Calculated properties

monoclinic Bi4W2TeO15 (C2/c, monoclinic) by r²SCANh → net moment 0.00 μB per atom
tetragonal MgNiO2 (P4/mmm, tetragonal) by HSE → energy of formation -2.16 eV per atom
hexagonal Ru3Ir (P63/mmc, hexagonal), (0001) surface plane by r²SCAN (remark: on (0001), O next to Ru, H to Ir) → barrier to splitting gaseous H2O in r2SCAN 0.22 eV, barrier to splitting adsorbed H2O in r2SCAN 0.77 eV, transition-state energy for splitting H2O in r2SCAN 0.22 eV, energy of H2O's fragments side by side in r2SCAN -1.19 eV
Rb2Nb40Sb11Te4I2 (Imm2) by r²SCAN+rVV10 → mean surface energy of the equilibrium shape 0.33 J/m², share of the equilibrium shape on its main form of face 88 %, flatness of the equilibrium shape 12.77, elongation of the equilibrium shape 1.01, sphericity of the equilibrium shape 0.38